DFT results

- intermetallic MgRh2In (space group Fm-3m), with the lattice vectors of MgNi2In: PBEsol+DMFT long-time d-shell moment in the paramagnet (maximum over sites) 0.039 Bohr magnetons, max. d-shell μ_inst 1.065 Bohr magnetons, QP mass enhancement 1.113